Computed values

Q: What does r2SCAN+rVV10 give for tetragonal CaCuLiS4Sn (I-4)?
A: The bulk modulus is 35 GPa.

Q: What does DFT-PBEsol give for trigonal As4C6Hf9 (P-3m1)?
A: The bulk modulus is 186 GPa.

Q: What does DFT (r2SCAN) give for monoclinic Al3C3Hf2V4 (C2/c)?
A: The bulk modulus is 178 GPa.

Q: What does r2SCAN+U+rVV10 give for tetragonal CrF6Na (P4_2/mcm)?
A: The bulk modulus is 37 GPa.